{"formula": "Cu-Ag-In compound CuAg2In2", "sg": "P-3m1", "xc": "HSE", "D(E) averaged from about 0.2 eV below to about 0.2 eV above EF [states/eV per atom]": 0.207}
{"formula": "Nb-Mn compound Nb5Mn3", "sg": "P4/mmm", "xc": "DFT-LDA", "D(E) averaged from about 0.2 eV below to about 0.2 eV above EF [states/eV per atom]": 0.548}
{"formula": "Cr-Ru compound CrRu2", "sg": "C2/m", "case": "+2.4% biaxial strain parallel to (001)", "xc": "rMGGAC", "D(E) averaged from about 0.2 eV below to about 0.2 eV above EF [states/eV per atom]": 1.030}
{"formula": "Ag-Pd-Zn compound AgPd2Zn", "sg": "P4/mmm", "case": "initial symmetry P4/mmm", "xc": "DFT-LDA", "D(E) averaged from about 0.2 eV below to about 0.2 eV above EF [states/eV per atom]": 0.240, "GH [GPa]": 52.52, "Hill Young's modulus EH [GPa]": 143.5, "total-energy difference E − E_Fm-3m [meV per atom]": -52.05, "polycrystalline Poisson's ratio ν (Hill average)": 0.367, "longitudinal sound velocity vl (polycrystalline) [km s⁻¹]": 4.702}
{"formula": "ZnInGeAs3", "sg": "Cm", "xc": "r²SCAN", "D(E) averaged from about 0.2 eV below to about 0.2 eV above EF [states/eV per atom]": 0.013}
{"formula": "PtCoFe2La2B4", "sg": "C222", "case": "+1.5% uniaxial strain parallel to [001]", "xc": "vdW-DF3-opt1", "D(E) averaged from about 0.2 eV below to about 0.2 eV above EF [states/eV per atom]": 0.489}
{"formula": "Bi2Te3-type In2Te3", "xc": "DFT-LDA", "D(E) averaged from about 0.2 eV below to about 0.2 eV above EF [states/eV per atom]": 0.325}
{"formula": "HgO", "sg": "Pm-3m", "xc": "HSE", "D(E) averaged from about 0.2 eV below to about 0.2 eV above EF [states/eV per atom]": 0.290, "Fermi velocity averaged over the Fermi surface [10⁵ m/s]": 2.029}
{"formula": "ZrTi2VC4", "sg": "C2/m", "case": "-2.4% biaxial strain in the (001) plane", "xc": "revTPSS", "remark": "doubtful: the average over energy may be far from the value at the Fermi level itself, and can even change the other way", "D(E) averaged from about 0.2 eV below to about 0.2 eV above EF [states/eV per atom]": 0.282}
{"formula": "NiGeS3", "sg": "P-31m", "xc": "DFT-LDA", "remark": "doubtful", "D(E) averaged from about 0.2 eV below to about 0.2 eV above EF [states/eV per atom]": 0.754}
{"formula": "scandium nickel oxide ScNiO3", "sg": "R-3c", "xc": "r²SCAN", "D(E) averaged from about 0.2 eV below to about 0.2 eV above EF [states/eV per atom]": 0.118, "spin polarisation in the vicinity of the Fermi level [%]": 100, "max. atomic spin moment ms [μ_B]": 0.944}
{"formula": "manganese iron zirconium germanide MnFeZrGe2", "sg": "I-4m2", "xc": "DFT-LDA", "D(E) averaged from about 0.2 eV below to about 0.2 eV above EF [states/eV per atom]": 0.701, "spin polarisation in the vicinity of the Fermi level [%]": -33.06, "max. atomic spin moment ms [μ_B]": 2.164}
{"formula": "Mn-Ni compound MnNi7", "sg": "Fm-3m", "xc": "GGA-PBEsol", "D(E) averaged from about 0.2 eV below to about 0.2 eV above EF [states/eV per atom]": 1.245, "spin polarisation in the vicinity of the Fermi level [%]": -55.18, "max. atomic spin moment ms [μ_B]": 3.162}
{"formula": "Zr2Nb4FeAs2", "sg": "Amm2", "xc": "MS0", "D(E) averaged from about 0.2 eV below to about 0.2 eV above EF [states/eV per atom]": 0.471}
{"formula": "osmium cobalt germanide Os2Co3Ge", "sg": "P-3m1", "xc": "BEEF-vdW", "D(E) averaged from about 0.2 eV below to about 0.2 eV above EF [states/eV per atom]": 1.357, "spin polarisation in the vicinity of the Fermi level [%]": -34.67, "max. atomic spin moment ms [μ_B]": 0.795}
{"formula": "HfVSb", "sg": "I4/mmm", "case": "+0.5% biaxial strain in the (110) plane", "xc": "vdW-DF-cx", "D(E) averaged from about 0.2 eV below to about 0.2 eV above EF [states/eV per atom]": 0.576}
{"formula": "TaFeCo4", "sg": "F-43m", "case": "on the lattice of HfFeCo4", "xc": "HISS", "D(E) averaged from about 0.2 eV below to about 0.2 eV above EF [states/eV per atom]": 0.268, "spin polarisation in the vicinity of the Fermi level [%]": 9.33, "max. atomic spin moment ms [μ_B]": 3.390}
{"formula": "Sc-Pt-Cd compound ScPt2Cd", "sg": "P4/mmm", "case": "external pressure of 10 GPa", "xc": "GGA-PBEsol", "D(E) averaged from about 0.2 eV below to about 0.2 eV above EF [states/eV per atom]": 0.262, "Fermi velocity averaged over the Fermi surface [10⁵ m/s]": 7.942}
{"formula": "barium scandium tin oxide BaSc2SnO6", "sg": "P4/mmm", "case": "in the BaAl2SnO6 lattice", "xc": "r²SCAN", "D(E) averaged from about 0.2 eV below to about 0.2 eV above EF [states/eV per atom]": 0.189}
{"formula": "Au-Ag-Sn compound Au4Ag2Sn3", "sg": "C2/m", "xc": "TM", "D(E) averaged from about 0.2 eV below to about 0.2 eV above EF [states/eV per atom]": 0.300}
{"formula": "Co2NiAg3", "sg": "P3m1", "xc": "GGA-PBEsol", "D(E) averaged from about 0.2 eV below to about 0.2 eV above EF [states/eV per atom]": 1.007, "spin polarisation in the vicinity of the Fermi level [%]": -68.66, "max. atomic spin moment ms [μ_B]": 1.763, "atomic orbital magnetic moment (most magnetic element) [μ_B]": 0.103}
{"formula": "NpTe2", "sg": "P4/nmm", "xc": "GGA-PBEsol", "D(E) averaged from about 0.2 eV below to about 0.2 eV above EF [states/eV per atom]": 2.557, "spin polarisation in the vicinity of the Fermi level [%]": 92.98, "max. atomic spin moment ms [μ_B]": 3.893}
{"formula": "Y-Zn-In compound Y2ZnIn", "sg": "P4/mmm", "xc": "r²SCAN", "D(E) averaged from about 0.2 eV below to about 0.2 eV above EF [states/eV per atom]": 0.643, "Fermi velocity averaged over the Fermi surface [10⁵ m/s]": 3.809}
{"formula": "molybdenum aluminum oxide MoAlO2", "sg": "R-3m", "xc": "HSE", "D(E) averaged from about 0.2 eV below to about 0.2 eV above EF [states/eV per atom]": 0.184, "Fermi velocity averaged over the Fermi surface [10⁵ m/s]": 8.700}
{"formula": "VNi2Se6", "sg": "C2/m", "xc": "r2SCAN+rVV10", "D(E) averaged from about 0.2 eV below to about 0.2 eV above EF [states/eV per atom]": 0.383, "spin polarisation in the vicinity of the Fermi level [%]": 44.33, "max. atomic spin moment ms [μ_B]": 1.579}
{"formula": "tin zinc telluride Sn3Zn2Te5", "sg": "R-3m", "xc": "r2SCAN+rVV10", "D(E) averaged from about 0.2 eV below to about 0.2 eV above EF [states/eV per atom]": 0.144}
{"formula": "W-Ni compound WNi7", "sg": "P-6m2", "case": "uniaxially strained by +3% along [1-100], zero transverse strain", "xc": "r²SCAN", "D(E) averaged from about 0.2 eV below to about 0.2 eV above EF [states/eV per atom]": 0.961, "E_strain [meV per atom]": 10.67, "σ (uniaxial, tension positive) [GPa]": 10.28}
{"formula": "palladium silicide Pd3Si4", "sg": "R-3m", "case": "+1.2% biaxial strain parallel to (0001)", "xc": "r²SCAN", "D(E) averaged from about 0.2 eV below to about 0.2 eV above EF [states/eV per atom]": 0.305, "E_strain [meV per atom]": 3.143, "direction-averaged in-plane stress σip (positive for tension) [GPa]": 2.704}
{"formula": "Mo2PrSi2C", "sg": "P4/mmm", "case": "-2.25% biaxial strain parallel to (001)", "xc": "r2SCAN+rVV10", "D(E) averaged from about 0.2 eV below to about 0.2 eV above EF [states/eV per atom]": 0.471, "E_strain [meV per atom]": 24.41, "direction-averaged in-plane stress σip (positive for tension) [GPa]": -11.13}
{"formula": "Mg-Zn-Al compound Mg2ZnAl", "sg": "P63/mmc", "xc": "HSE12", "D(E) averaged from about 0.2 eV below to about 0.2 eV above EF [states/eV per atom]": 0.244}
{"formula": "Mo2Co", "sg": "I4/mcm", "xc": "SCAN", "D(E) averaged from about 0.2 eV below to about 0.2 eV above EF [states/eV per atom]": 0.967}
{"formula": "ZrTaCN", "sg": "R-3m", "xc": "AM05", "D(E) averaged from about 0.2 eV below to about 0.2 eV above EF [states/eV per atom]": 0.292}